* Zr2MnIn2Se6(110) surface (C2/m, #12), 10.9 Å film: r2SCAN ionization potential 5.1 eV
* IrV3(110) surface (Fm-3m, #225), 10.5 Å film: HISS+SOC density of states N(E) averaged over approximately E_F ± 0.2 eV 0.457 states/eV per atom
* NiRb2Br5 (I4mm, #107): PBEsol frequency of the lowest Γ-point optical mode (negative values denote imaginary frequencies) 28.90 cm-1
* CoTeBr (C2/m, #12), nanosheet, 2 layers: LDA computed band gap 0.4 eV
* CrSnO2 (R-3m), neutral Sn vacancy, 28-atom cell, from the pure elements: PBEsol ΔE_f 0.2 eV
* Cd4SnSe5 (C2/m): r2SCAN+rVV10 density of states N(E) averaged over approximately E_F ± 0.4 eV 0.097 states/eV per atom
* ordered Mg0.2Zn0.8S0.8Se0.2(100) surface (Imm2, #44), 7.7 Å film: HSE06 surface formation energy 0.5 J m-2
* Al2CaTe4(100) surface (P4/nbm, #125), 12.0 Å film: HSE03 ionization potential 6.0 eV
* CaFeNiAs2 (I-4m2), (100) surface, 6.0 Å film: HSEsol (remark: not the ground state) net spin moment 0.7 μ_B/atom
* MoCo5 (P-62m), (10-10) surface, 7.5 Å film: r2SCAN+rVV10 density of states N(E) averaged over approximately E_F ± 0.2 eV 1.028 states/eV per atom, spin polarization near E_F -24.86 %, largest single-site spin moment (m_max) 1.903 μB
* Sn6Co4Ca(001) surface (I-42m, #121), 9.3 Å film: r2SCAN+rVV10 surface formation energy 1.3 J m-2
* BaSr3Ge2As4 (P21): PET-OMAD-S (machine-learned potential) K_0 38 GPa
* In3Ga5P8 (Pmm2), neutral In vacancy (site 2 of 2), 32-atom cell, from the pure elements: PET-OMat-S (machine-learned potential) ΔE_f 3.7 eV
* Y3Au2Ag3 (P31m): PBEsol density of states N(E) averaged over approximately E_F ± 0.4 eV 0.644 states/eV per atom
* MgCsH3 (R-3m, #166): SevenNet-0 (machine-learned potential) E_form -0.3 eV atom⁻¹
* AlAuCa(10-10) surface (P-62m, #189), 18.5 Å film: SOGGA density of states N(E) averaged over approximately E_F ± 0.2 eV 0.512 states/eV per atom